{"compound": "hexagonal BSeCl", "space_group": "P63mc", "method": "r2SCAN+rVV10", "atomic volume [A^3/atom]": 18.9}
{"compound": "tetragonal Sn4AlCsGe (110)", "space_group": "I-4m2", "method": "DFT-r2SCAN", "surface energy σ [J/m^2]": 0.45}
{"compound": "tetragonal ZrHfO4", "space_group": "P-4m2", "method": "r2SCAN with the gap of HSE06, with independent particles", "largest principal static electronic refractive index n(0)": 2.16, "single-oscillator energy E0 [eV]": 10.1}
{"compound": "PmCu2BS4", "space_group": "P3121", "system": "(01-18) surface", "method": "DFT-r2SCAN", "surface energy σ [J/m^2]": 0.66}
{"compound": "NF3", "space_group": "P63", "method": "r2SCAN+rVV10", "bulk modulus B0 [GPa]": 7}
{"compound": "hexagonal Nb6InN3", "space_group": "P63/mmc", "method": "DFT-r2SCAN", "bulk modulus B0 [GPa]": 207}
{"compound": "Na9RhSi6O18", "space_group": "R3c", "method": "PBE0", "DFT-PBE0 energy gap Eg [eV]": 5.25}
{"compound": "Co3Ge", "space_group": "Fm-3m", "method": "DFT-r2SCAN", "elastic shear modulus [GPa]": 82, "Young's modulus E [GPa]": 215}
{"compound": "hexagonal Ru3W", "space_group": "P63/mmc", "method": "r2SCAN, quasi-harmonic to first order", "r²SCAN orientation-averaged coefficient of linear thermal expansion at 300 K [ppm/K]": 6.8, "r²SCAN mean coefficient of linear thermal expansion (CLTE) between 300 and 1000 K [ppm/K]": 7.2, "r2SCAN Grüneisen parameter γ at 300 K": 2.34, "thermal pressure coefficient αK_T at 300 K calculated with r²SCAN [MPa/K]": 6.67}
{"compound": "KIrAs", "space_group": "P4/nmm", "method": "DFT-r2SCAN", "net magnetization [μB/atom]": 0.00}
{"compound": "YTa2NbO6", "space_group": "Ama2", "method": "DFT-r2SCAN", "density ρ [g cm⁻³]": 8.35, "E_compound − E_competing phases [meV per atom]": 38, "cohesion energy [eV atom⁻¹]": 7.33}
{"compound": "MgCo2O4", "space_group": "Fd-3m", "system": "temperature: 300", "method": "DFT-r2SCAN", "highest principal lattice thermal conductivity (LTC) at 300 K from an r2SCAN phonon BTE calculation [W/(m·K)]": 64.19, "average lattice thermal conductivity κL at 300 K without isotope scattering (Boltzmann transport equation, r2SCAN) [W/(m·K)]": 64.95, "four-phonon scattering rate of heat-carrying phonons normalized to their total rate at 300 K (Boltzmann equation, r2SCAN functional) [%]": 2.1, "phonon mean-free-path at a normalised accumulated thermal conductivity of 0.5 at 300 K (Peierls–Boltzmann equation, r²SCAN) [nm]": 195.5, "κph,a (300 K, r2SCAN BTE) [W/(m·K)]": 64.19, "lattice thermal conductivity along the b axis at 300 K (BTE, r2SCAN) [W/(m·K)]": 64.19}
{"compound": "GeSiB5", "space_group": "Cm", "system": "temperature: 300", "method": "Boltzmann equation in r2SCAN+rVV10", "mean phonon thermal conductivity κph at 300 K calculated using r2SCAN with van der Waals corrections [W/(m·K)]": 69.0, "κ_lat along the lowest-conductivity axis (T = 300 K, BTE, r²SCAN) [W/(m·K)]": 61.42, "ratio of largest to smallest principal lattice thermal conductivity at 300 K from the phonon Boltzmann equation at the r²SCAN level": 1.20, "average phonon broadening relative to mode frequency at 300 K from the BTE with the r2SCAN functional [%]": 0.36, "Wigner coherence term as a fraction of the total lattice thermal conductivity at 300 K (r2SCAN, Boltzmann transport) [%]": 0.21}
{"compound": "ScTe", "space_group": "P4/nmm", "system": "spin-orbit: if heavy", "method": "Eliashberg theory (on r2SCAN's linear response, with PBEsol's spin-orbit correction)", "Tc (iso. Eliashberg, r2SCAN, incl. any SOC correction) [K]": 2.9, "r2SCAN superconducting critical temperature from the anisotropic Eliashberg equations with any spin–orbit coupling (SOC) correction applied [K]": 3.3, "λep": 0.75, "logarithmic average phonon frequency ω_log in r2SCAN, including any spin-orbit correction [meV]": 8.9, "γ (r2SCAN, with SOC correction if any) [mJ/(mol K²)]": 5.36, "intrinsic London penetration depth from r²SCAN, with any correction for spin-orbit coupling [nm]": 78}
{"compound": "cubic Zn2Hg", "space_group": "Fd-3m", "method": "r2SCAN+rVV10", "ΔEf [eV atom⁻¹]": 0.12}
{"compound": "tetragonal Al4InP5", "space_group": "I-4", "method": "r2SCAN+rVV10", "r2SCAN full-QHA average linear CTE at 300 K [ppm/K]": 3.5, "absolute ratio of negative- to positive-Grüneisen mode contributions to thermal expansion at 300 K, calculated with vdW-corrected r²SCAN [%]": 24, "thermoelastic relaxation strength at 300 K (dispersion-corrected r2SCAN) [parts per thousand]": 1.76}